Simulation summary

bare RuAl(110) surface, surface Al atom (bonded to 6 Ru and 4 Al, and to Al of the adsorbate; 0.1 Å below the adsorbate-free surface's top heavy atom) beside intact adsorbed AlMe3, surface concentration Γ = 1.00 nm⁻² / RPBE ΔSCF on r²SCAN+rVV10 geometries (remark: its lab check passed, but had no case like this; its calibration, in a metal, may not carry over) / binding energy E_b of the aluminum 2p3/2 level with respect to the Fermi energy after calibration to one experimental line 71.83 eV